compound	case	method	remark	result
C at the asymmetric 61.9° grain boundary (1 -5 5)/(-7 -1 1) (Σ17) in bcc Mo	most stable arrangement found, 2.82 solute atoms per nm²	LAK + Landauer transport	the same calculation in r2SCAN missed its lab check on pure metals' clean boundaries	increase in resistance-area product over the clean boundary 0.161 fΩ m²; areal resistance 1.19 fΩ m²; R̄ (incident from (1 -5 5) grain) 56.7 %; R̄ (incident from (-7 -1 1) grain) 59.2 %; G/A (Landauer) 0.4890 ×10¹⁵ S/m²
Sc at the Σ7 (21-30)[0001] symmetric tilt grain boundary in hcp Ru	substituting for Ru, 1.64 solute atoms per nm²	LAK + Landauer transport	the same calculation in r2SCAN missed its lab check on pure metals' clean boundaries; may not be converged	increase in resistance-area product over the clean boundary 0.152 fΩ m²; areal resistance 0.731 fΩ m²; average electron reflection coefficient 51.8 %; G/A (Landauer) 0.7086 ×10¹⁵ S/m²
interstitial F at the Σ5(210)[001] STGB in CsCl-type NiAl	1.36 at/nm² of solute	LAK + Landauer transport	the same calculation in r2SCAN missed its lab check on pure metals' clean boundaries; may not be converged	increase in resistance-area product over the clean boundary 0.151 fΩ m²; areal resistance 1.00 fΩ m²; average electron reflection coefficient 50.4 %; G/A (Landauer) 0.5028 ×10¹⁵ S/m²
Cl substituting for Al at the (101)[010] symmetric tilt grain boundary in θ-CuAl2	4.34 solute atoms per nm²	PBEsol + Landauer transport	the same calculation in r2SCAN missed its lab check on pure metals' clean boundaries; a lower structure of the clean boundary exists; may not be converged	increase in resistance-area product over the clean boundary 0.323 fΩ m²; areal resistance 0.961 fΩ m²; average electron reflection coefficient 49.3 %; G/A (Landauer) 0.5130 ×10¹⁵ S/m²
O at the Σ9 (221)[1-10] symmetric tilt grain boundary in fcc Cu	interstitial, 5.21 solute atoms per nm²	LAK + Landauer transport	the same calculation in r2SCAN missed its lab check on pure metals' clean boundaries	increase in resistance-area product over the clean boundary 0.569 fΩ m²; areal resistance 0.822 fΩ m²; average electron reflection coefficient 48.3 %; G/A (Landauer) 0.5878 ×10¹⁵ S/m²
Mn at the Σ11 (113)[1-10] symmetric tilt grain boundary in fcc Ir	substitutional (Ir replaced), solute loading 8.16 atoms per nm²	PBEsol + Landauer transport	the same calculation in r2SCAN missed its lab check on pure metals' clean boundaries; what a magnetic solute adds depends strongly on the functional; may not be converged	increase in resistance-area product over the clean boundary 0.246 fΩ m²; areal resistance 0.524 fΩ m²; average electron reflection coefficient 51.7 %; G/A (Landauer) 0.9865 ×10¹⁵ S/m²
Al at the Σ5 (001) twist grain boundary in fcc Rh	substituting for Rh, 2.77 solute atoms per nm²	r2SCAN + Landauer transport	this method missed its lab check on pure metals' clean boundaries; may not be converged	increase in resistance-area product over the clean boundary 0.111 fΩ m²; areal resistance 0.509 fΩ m²; average electron reflection coefficient 54.8 %; G/A (Landauer) 1.076 ×10¹⁵ S/m²
substitutional Si on Ru sites at the Σ3 (112)[1-10] STGB in CsCl-structured RuAl	2.29 at/nm² of solute	r2SCAN + Landauer transport	this method missed its lab check on pure metals' clean boundaries; may not be converged	increase in resistance-area product over the clean boundary 0.55 fΩ m²; areal resistance 1.21 fΩ m²; average electron reflection coefficient 62.2 %; G/A (Landauer) 0.5164 ×10¹⁵ S/m²